Simulation summary

- LaYBiTe (R3m): HSE06 average DOS within approximately ±0.4 eV of the Fermi level 0.363 states/eV per atom
- Ti4GaS8 (F-43m), Br dopant on a S site (Br_S) (3-fold site), 3.12% Br: r2SCAN average DOS within approximately ±0.4 eV of the Fermi level 0.677 states/eV per atom
- FePt2Ni (P4/mmm), Cd substituting for Ni, 25% Cd: optB88-vdW average DOS within approximately ±0.4 eV of the Fermi level 0.984 states/eV per atom, spin polarisation near the Fermi level -57.09 %, total spin moment per cell 17.28 μ_B, largest local magnetic moment (spin contribution) 3.088 μ_B
- Co4Al13 (Pnnm), Si dopant on an Al site (Si_Al) (site 8 of 15), 1 in 78: r²SCAN+rVV10 average DOS within approximately ±0.4 eV of the Fermi level 0.298 states/eV per atom
- Sc4In2O (I4/mmm), neutral In on the Sc site (In_Sc) (10-fold site), 35-atom cell: r2SCAN average DOS within approximately ±0.4 eV of the Fermi level 0.457 states/eV per atom
- Nb2VS6 (P-31m): LDA average DOS within approximately ±0.4 eV of the Fermi level 0.605 states/eV per atom, spin polarisation near the Fermi level 9.63 %, largest local magnetic moment (spin contribution) 0.818 μ_B
- HfPd9Sn2 (P4/mmm), neutral Pd vacancy (V_Pd) (site 3 of 4), 24-atom cell: PBEsol average DOS within approximately ±0.4 eV of the Fermi level 0.266 states/eV per atom
- TaHf2S4Se2 (Cm): HISS average DOS within approximately ±0.4 eV of the Fermi level 0.363 states/eV per atom